Calculated properties

| formula | system | functional | remark | C_Q(⁹¹Zr) [MHz] | net unpaired spin inside the atomic Voronoi polyhedron [electrons] |
|---|---|---|---|---|---|
| monoclinic ZrO2 | C–Al complex (C_O–Al_Zr), charge 0, spin 1/2, on the O site with 3 Zr at a mean 2.09 Å, about C1 symmetry, nucleus: Zr with 7 O at 2.03 to 2.34 Å, 3.31 Å from the atom with the most spin | PBEsol on HSE06 geometries | this charge is never the stable one | 28.9 | 0.015 |